When a (1 0 1)-oriented BaZnSe2 surface (space group P4_2/m, No. 84) (slab thickness = 4.3 Å) is calculated with DFT-LDA (remark: doubtful: it includes the strain energy of another functional's geometry), the γ_surf is 0.51 J m⁻².
We ran DFT (PBEsol) on Al substituting for Zn in Ti2Pt3Zn2 (space group R-3m) (1 in 8) and found that its substitution energy is -0.55 eV.